Crystal  Symmetry  Method  Remark  Energy of formation [eV per atom]
Co1 F6 Ga1  R-3  DFT-PBEsol  -  -2.12
Ag3 Cu4  I4/mmm  r2SCAN+D3(BJ)  doubtful: it includes the strain energy of another functional's geometry  0.06